- GaAl2PAs2 (space group Immm), (100) surface, 7.2 Å film: r2SCAN+D4 (remark: doubtful: it includes the strain energy of another functional's geometry) surface energy 0.75 J/m^2
- TiNi2Al (space group P63/mmc), Tl substituting for Al, 1 in 8: vdW-DF3-opt2 energy of substitution 2.17 eV
- YVN2 (space group P63/mmc, #194), (11-20) slab, 4.6 Å thick film: r²SCAN surface energy 1.95 J/m^2
- CsLaTe2 (space group R3m, #160), (11-20) slab, 4.7 Å thick film: GGA-PBEsol ionization energy 4.80 eV